{"formula": "Na2ScO6I", "sg": "R-3", "case": "(11-20) surface, 5.5 Å film", "xc": "r²SCAN", "mean NN distance [Å]": 1.906, "distance between the top and bottom atomic planes of the slab [Å]": 4.981, "minimum distance between any two atoms [Å]": 1.797}
{"formula": "YAlO3", "sg": "Pnma", "case": "substitutional lead on the yttrium site, 1 out of 8", "xc": "optB88-vdW", "total spin magnetic moment of the cell [Bohr magnetons]": 0.995, "max. atomic spin moment ms [Bohr magnetons]": 0.230}
{"formula": "V7Ni", "sg": "I4/mmm", "case": "substitutional copper on the nickel site, 1 out of 4", "xc": "r²SCAN", "density of states within about 0.4 eV of the Fermi energy [states/eV per atom]": 1.095}
{"formula": "AgCuAl2Te4", "sg": "I-42m", "xc": "HSEsol", "calculated min. direct gap [eV]": 1.399}
{"formula": "Sr2Ni3", "sg": "Immm", "case": "(100) facet, film 6.3 angstroms in thickness", "xc": "r²SCAN", "density of states within about 0.2 eV of the Fermi energy [states/eV per atom]": 1.023}
{"formula": "HfSiO4", "sg": "I41/amd", "case": "Sn substituting for Si, 1 in 8", "xc": "HSE", "calculated largest energy gap near the Fermi level [eV]": 6.290, "calculated gap between the highest occupied and lowest unoccupied levels [eV]": 6.290, "experiment": "undoped HfSiO4 (amorphous): band gap 6.0 eV"}
{"formula": "scheelite-type BaWO4", "sg": "I4_1/a", "case": "substitutional iridium on the tungsten site, 1 out of 4", "xc": "LAK", "remark": "doubtful: it includes the strain energy of another functional's geometry", "energy of substitution [eV]": 8.25}
{"formula": "ZrIrGa2", "sg": "Cmcm", "xc": "r²SCAN+rVV10", "density of states within about 0.2 eV of the Fermi energy [states/eV per atom]": 0.377}
{"formula": "MgSc2MoO6", "sg": "R3", "case": "neutral antisite magnesium on the scandium sublattice (site 1 of 2), simulation box of 40 atoms", "xc": "HSE12", "calculated largest energy gap near the Fermi level [eV]": 2.238, "calculated gap between the highest occupied and lowest unoccupied levels [eV]": 0.000, "total spin magnetic moment of the cell [Bohr magnetons]": 7, "max. atomic spin moment ms [Bohr magnetons]": 1.262}
{"formula": "Rb2FeSe2O6", "sg": "R-3m", "xc": "Hartree-Fock", "max. atomic spin moment ms [Bohr magnetons]": 3.789}
{"formula": "CoCuSnBi", "sg": "P3m1", "case": "neutral bismuth-site vacancy, supercell size: 36 atoms, reference: pure elements", "xc": "DFT-LDA", "remark": "doubtful: it includes the strain energy of another functional's geometry", "defect formation enthalpy ΔHf [eV]": 2.51}
{"formula": "ZrAuGa", "sg": "P6_3mc", "case": "(11-20) facet, film 6.5 angstroms in thickness", "xc": "HSE03", "density of states within about 0.2 eV of the Fermi energy [states/eV per atom]": 0.812}
{"formula": "ZnCd4Se5", "sg": "I-4", "xc": "AK13", "strong-absorption onset (α = 10 μm⁻¹) [eV]": 3.252, "reflectance at 589 nm [%]": 19.76, "index of refraction at 589 nm": 2.599, "optical extinction coefficient at a wavelength of 589 nm": 0.049, "index of refraction at 193 nm": 2.165, "optical extinction coefficient at a wavelength of 193 nm": 1.044}
{"formula": "Hf4C3", "sg": "R-3m", "case": "(10-11) facet, film 14.1 angstroms in thickness", "xc": "GGA-PBEsol", "surface energy [J/m2]": 3.49}
{"formula": "ZnCdGe2O6", "sg": "R3", "xc": "r²SCAN", "E_f [eV atom⁻¹]": -1.63}
{"formula": "Y2ZnAl", "sg": "Fm-3m", "case": "(110) facet, film 5.0 angstroms in thickness", "xc": "vdW-DF-C09", "remark": "doubtful: it includes the strain energy of another functional's geometry", "surface energy [J/m2]": 1.53}
{"formula": "Ba2CdSb2", "sg": "Cmc2_1", "case": "(100) facet, film 9.7 angstroms in thickness", "xc": "r²SCAN", "electron affinity [eV]": 2.70}
{"formula": "HfZrS2Se2", "sg": "C2/m", "case": "2D sheet, 3-layer", "xc": "r²SCAN+D3(BJ)", "VBM depth below vacuum [eV]": 6.20}
{"formula": "CdZn5S5Se", "sg": "Cm", "case": "neutral Zn vacancy (site 2 of 5), 36-atom cell, from the pure elements", "xc": "AM05", "remark": "doubtful: it includes the strain energy of another functional's geometry", "defect formation enthalpy ΔHf [eV]": 3.76}
{"formula": "CrPd6Zn", "sg": "Pmmm", "xc": "optB88-vdW", "density of states within about 0.4 eV of the Fermi energy [states/eV per atom]": 0.951, "max. atomic spin moment ms [Bohr magnetons]": 3.038}
{"formula": "AgTlGeF6", "sg": "P312", "xc": "HSE", "a-axis length [Å]": 5.942, "c-axis lattice parameter [Å]": 5.582}
{"formula": "TiMo2Al8", "sg": "Cm", "case": "substitutional tantalum on the titanium site, 1 out of 5", "xc": "GGA-PBEsol", "density of states within about 0.4 eV of the Fermi energy [states/eV per atom]": 0.423}
{"formula": "Ti2PdNiSi4", "sg": "Pm", "case": "substitutional zirconium on the titanium site (7-fold site), 1 out of 8", "xc": "GGA-PBEsol", "density of states within about 0.4 eV of the Fermi energy [states/eV per atom]": 0.422}
{"formula": "In4GaTe3Se2", "sg": "R3m", "xc": "GGA-PBEsol", "atomic volume [Å³ per atom]": 26.4}